DFT results

[r2SCAN+rVV10] Si(100)-(2×1)-H phase with all dimers doubly occupied as H–Si–Si–H, band of the C-C stretch of CH3 bonded to C (mixed with the rock of CH3 bonded to C; the 3rd highest in wavenumber of 3 such; 4 modes per cell) at the reacting site after the step Si-H* + Hf(NEt2)4 → Si-Hf(NEt2)3* + HNEt2, 1.2 nm² cell (remark: the product may have lower forms): average bond length for the stretching mode = 1.521 Å, Cartesian IFC between the bonded atoms in the bond direction = 18.1 eV/Å², contribution of the assigned motion to the band = 39 %
[LAK on r2SCAN geometries] amorphous Ga-Zn mixed oxide with a molar Ga-to-Zn ratio of 1:2, O atom (bonded to 2 Ga and 2 Zn; 2.92 Å from the defect) at an O vacancy holding one H (charge +1; as H on metal; the missing O was bonded to 1 Ga and 2 Zn; nearest metals Ga at 1.7 Å, Zn at 1.9 Å, Zn at 3.3 Å, Zn at 3.3 Å and Ga at 3.3 Å) (remark: such values missed their lab check; a learned potential made the glass): ¹⁷O NMR quadrupolar coupling parameter C_Q = -4.88 MHz
[r2SCAN meta-GGA] amorphous In-Ga mixed oxide with a molar In-to-Ga ratio of 2:1, In atom (bonded to 5 O; 3.72 Å from the defect) at an O vacancy (charge +2; the missing O was bonded to 1 In and 2 Ga; nearest metals Ga at 2.1 Å, Ga at 2.2 Å, In at 2.3 Å, Ga at 3.2 Å and In at 3.5 Å) (remark: not checked against measurements; a learned potential made the glass; without the cell's charged background, about 0.2 eV higher per unit of positive charge; with the core hole its sign may differ): initial-state In 1s core-level binding energy shift relative to the In average in the defect-free film = -0.14 eV, initial-state In 1s core-level binding energy shift relative to the same atom in the defect-free structure = 0.09 eV
[LAK on r2SCAN geometries] amorphous 1:4:1 indium-gallium-zinc oxide, O atom (bonded to 1 In, 1 Ga and 1 Zn at 1.83 to 2.15 Å), defect-free, quenched sample 8 (remark: such values missed their lab check; a learned potential made the glass): ¹⁷O NMR quadrupolar coupling parameter C_Q = 4.62 MHz
[LC-ωPBE-D3(BJ)/SMD//B3LYP-D4] the aqueous cleavage of the Ge-O bond of Ge(OGeH3)2(OH)-OGeH3 (a cluster model of GeO2) by HF2⁻, 3 further explicit waters, etchant at 1 mol/L, associative path (remark: this method missed its lab check): ΔG of the reactant complex vs. separated reactants (25 °C) = 19.9 kJ mol⁻¹, first transition-state free energy referenced to the reactants at infinite separation (germanium–fluorine bond formation, 25 °C) = 44.6 kJ mol⁻¹, free energy of intermediate 1 (adduct) at 25 °C with respect to the separated reactants = 25.8 kJ mol⁻¹, G_rel of intermediate 2 (adduct, 25 °C, reference: reactants at infinite separation) = 26.0 kJ mol⁻¹, ΔGPC relative to isolated reactants (T = 25 °C) = 7.6 kJ mol⁻¹
[r2SCAN meta-GGA] amorphous Ga-Zn oxide (Ga:Zn = 1:1), Zn atom (bonded to 4 O; 3.04 Å from the defect) at an O vacancy with one H 2.2 Å away (charge -1; as H on metal; the missing O was bonded to 2 Ga and 2 Zn; the metals nearest to the vacant site are Ga at 1.4 Å, Ga at 1.6 Å, Zn at 2.1 Å, Zn at 2.6 Å and Zn at 2.7 Å) (remark: not checked against measurements; a learned potential made the glass; metals trap two of the electrons; without the cell's charged background, about 0.2 eV higher per unit of positive charge; with the core hole its sign may differ): initial-state Zn 1s core-level binding energy shift relative to the Zn average in the defect-free film = -0.09 eV, initial-state Zn 1s core-level binding energy shift relative to the same atom in the defect-free structure = 0.24 eV
[HSE06 on r2SCAN geometries] amorphous In-Ga mixed oxide with a molar In-to-Ga ratio of 1:5, O atom (bonded to 1 In and 2 Ga; 2.60 Å from the defect) at an O vacancy (charge +2; the missing O was bonded to 2 In and 2 Ga; nearest metals Ga at 1.7 Å, Ga at 2.2 Å, In at 2.5 Å, In at 2.9 Å and Ga at 3.1 Å) (remark: such values missed their lab check; a learned potential made the glass; includes a lasting rearrangement of the glass): ¹⁷O NMR quadrupolar coupling parameter C_Q = 5.98 MHz
[rev-vdW-DF2] Si2Cl6 adsorbed on Si-terminated TaSi2(10-12) precovered with 7.9 Cl per nm², 1.53 nm² cell (remark: this method missed its lab check on clean surfaces; the surface itself rearranges; the layer rearranges into a lower form than its reference; an adsorbed state may be short-lived; may include a further rebuilding of the surface): adsorption energy (negative values indicate binding) = -0.41 eV, adsorption energy relative to that on the clean surface (positive = destabilized) = 0.12 eV